Computed values

1. C6H15N3O9 in P21: r2SCAN+rVV10 hole mass (along a) 1.1 m_e, hole mass (along b) 20 m_e
2. Ba2ThPoO6 in R-3: r2SCAN hole mass (in the ab plane) 0.66 m_e, hole mass (along c) 0.63 m_e
3. BaPdTe (barium palladium telluride) in I4_1md, tetragonal: r2SCAN+rVV10 hole mass (in the ab plane) 1.3 m_e, hole mass (along c) 0.17 m_e
4. intermetallic Ra2ZnBi2 in Ibam, orthorhombic: r2SCAN+rVV10 hole mass (along a) 0.50 m_e, hole mass (along c) 0.55 m_e, hole mass (along b) 0.89 m_e
5. Fe2PaWO8 (iron protactinium tungsten oxide) in I-4m2, tetragonal: r2SCAN+U hole mass (in the ab plane) 29 m_e
6. TiOF2 in C2221: r2SCAN hole mass (along c) 4.5 m_e, hole mass (along a) 22 m_e, hole mass (along b) 28 m_e
7. CsNiScBr6 (cesium nickel scandium bromide) in P312, trigonal: r2SCAN+U+rVV10 hole mass (in the ab plane) 2.4 m_e, hole mass (along c) 24 m_e
8. GeSe2O6 in P2_1/c, monoclinic: r2SCAN hole mass (along b) 3.6 m_e, hole mass (at 9° from the normal to the ab plane) 6.6 m_e, hole mass (at 9° from a) 14 m_e
9. Ag3SeF in R3, rhombohedral: r2SCAN hole mass (in the ab plane) 1.0 m_e, hole mass (along c) 0.56 m_e
10. Tl4La3NpS8 (thallium lanthanum neptunium sulfide) in R-3m, rhombohedral: r2SCAN+rVV10 hole mass (in the ab plane) 2.5 m_e
11. TiBr2Cl in Amm2: r2SCAN+U+rVV10 hole mass (along a) 1.0 m_e, hole mass (along b) 15 m_e, hole mass (along c) 39 m_e
12. NiHCl4 in P-1, triclinic: r2SCAN+U+rVV10 hole mass (at 11° from a) 2.0 m_e, hole mass (at 7° from b) 9.0 m_e